DFT results

C vacancy with added 2 H near the interface of SiO2 on the polar faces of 4H-SiC, in the 4H-SiC, 3.8 Å away from interface 1 with SiO2, Si face (0001)
functional: HSE06
remark: one site in one model; shallow levels aren't counted
stable charge with the Fermi level at the VBM of 4H-SiC: 2 e
stable charge with the Fermi level at the CBM of 4H-SiC: -2 e